First-principles data

[r²SCAN] Ni3Ir (C2/m): elastic constant C46 = 27.5 GPa